RaUO4 (Pbcm), temperature: 600
functional: r2SCAN+U
lattice thermal conductivity along c at 600 K by the Boltzmann equation in r2SCAN+U: 1.87 W/(m K)